First-principles data

ZrPt₂Zn₂ (space group I4/mmm) by r²SCAN → field gradient Vzz (Pt) -34.0 ×10²¹ V/m², field gradient's asymmetry (Pt) 0.00
KHg₂ (space group Imma) by r²SCAN → field gradient Vzz (Hg) 7.68 ×10²¹ V/m², field gradient's asymmetry (Hg) 0.10
Sc₂Al (space group P6₃/mmc) by r²SCAN → Curie temperature 105 K
MoNiP2 (space group P63/mmc), electrons by r²SCAN + SOC (remark: The undoped crystal's own electrons and holes change the coefficient by 10 μV/K or more up to 10²¹ per cm³ at 300 K, up to 10²¹ at 600 K and up to 10²¹ at 900 K, and the second set's often at heavier doping and lower temperature too. Those values hang on the overlap, and on giving electrons and holes the same relaxation time. r2SCAN can close a real gap. HSE06 gives these bands no gap) → Seebeck coefficient at 300 K (doping 1e+18 per cm³) -1 μV/K, Seebeck coefficient at 300 K (doping 1e+19 per cm³) -1 μV/K, Seebeck coefficient at 300 K (doping 1e+20 per cm³) -1 μV/K, Seebeck coefficient at 300 K (doping 1e+21 per cm³) -2 μV/K
Sr₅Si₂N₆ (space group C2/c), mobile holes (h⁺) by HSE06 + SOC → Seebeck coefficient at 300 K (doping 1e+21 per cm³) 62 μV/K
LaIrAs (space group P6₃/mmc), recoil-free γ-ray resonance absorption by iridium-193 by r²SCAN → quadrupole splitting (Ir) 4.46 mm/s, field gradient Vzz (Ir) 29.0 ×10²¹ V/m², field gradient's asymmetry (Ir) 0.00
rhombohedral perovskite LaAlO₃, Si–Sr complex (Si(Al)–Sr(La)) by HSE (remark: shallow levels aren't counted) → highest stable charge 1 e, lowest stable charge 0 e
LiAgCoF6 (space group C2/c) by r²SCAN+U → nearest neighbours (Co–F) 1.85 Å, nearest neighbours (Li–F) 1.94 Å, nearest neighbours (Ag–F) 2.10 Å
BeS (space group P6₃mc), mobile holes (h⁺) by HSE06 + SOC → Seebeck coefficient at 300 K (doping 1e+18 per cm³) 523 μV/K, Seebeck coefficient at 300 K (doping 1e+19 per cm³) 328 μV/K, Seebeck coefficient at 300 K (doping 1e+20 per cm³) 162 μV/K, Seebeck coefficient at 300 K (doping 1e+21 per cm³) 70 μV/K
Hg₂SnF₈ (space group C2/m) by r²SCAN → field gradient Vzz (Hg) -15.6 ×10²¹ V/m², field gradient's asymmetry (Hg) 0.94, quadrupole coupling size (Hg) 146 MHz, highest NQR line (Hg) 83.2 MHz
Zr₃NiIrPtAl₃ (space group P6̄), recoil-free γ-ray resonance absorption by iridium-193 by r²SCAN → quadrupole splitting (Ir) 7.58 mm/s, field gradient Vzz (Ir) 49.1 ×10²¹ V/m², field gradient's asymmetry (Ir) 0.00
MnAlSi (space group Pnma), electrons by HSE06 + SOC → Seebeck coefficient at 600 K (doping 1e+18 per cm³) -683 μV/K, Seebeck coefficient at 600 K (doping 1e+19 per cm³) -486 μV/K, Seebeck coefficient at 600 K (doping 1e+20 per cm³) -296 μV/K, Seebeck coefficient at 600 K (doping 1e+21 per cm³) -150 μV/K
monoclinic BiMnO₃ (space group C2/c) by B3LYP → net magnetic moment 0.80 μB/atom; vs expt.: saturation moment per atom = 0.72 μB (monoclinic perovskite)
Sc₂RhAu (space group P4/mmm) by r²SCAN → field gradient Vzz (Au) 1.32 ×10²¹ V/m², field gradient's asymmetry (Au) 0.00, quadrupole coupling size (Au) 17.5 MHz, highest NQR line (Au) 8.76 MHz
CaAg2IrF8 (space group P2/m), 193Ir Mössbauer spectrum by r²SCAN → quadrupole splitting (Ir) 1.33 mm/s, field gradient Vzz (Ir) 7.50 ×10²¹ V/m², field gradient's asymmetry (Ir) 0.97
Zn₃(AsO₄)₂ (space group P2₁/c), interstitial O by r²SCAN with HSE06 band edges → unpaired electrons (charge +2) 2, unpaired electrons (charge +1) 1, unpaired electrons (charge 0) 0.00, unpaired electrons (charge -2) 0.00